Simulation summary

1. BaMoP₂O₈ in C2/m, No. 12, ε_biax = +0.8% in the (001) plane: r2SCAN+rVV10 (remark: doubtful) DOS near E_F (about ±0.4 eV) 0.215 states/eV per atom, spin polarization ratio near the Fermi energy 100 %